r2SCAN predicts that a tin dopant on a hafnium site (Sn_Hf) in Hf1 N2 Zr3 (Cmmm, orthorhombic) (sublattice concentration 1/4) has an electronic DOS in a window of about ±0.4 eV centered on the Fermi energy of 0.445 states/eV per atom.
MACE-MPA-0 (machine-learned potential) gives Hf1 Mn8 Ta3 (P3m1, trigonal) a B0 of 206 GPa.
r2SCAN predicts that the Mo6 Ta1(0001) surface (R-3m, rhombohedral) (12.7-Å-thick slab) has an electronic DOS in a window of about ±0.2 eV centered on the Fermi energy of 0.894 states/eV per atom.
HSE06 gives a potassium dopant on a strontium site (K_Sr) in Mo1 O6 Sr3 (R-3, rhombohedral) (sublattice concentration 1/12) an energy of substitution of 4.49 eV.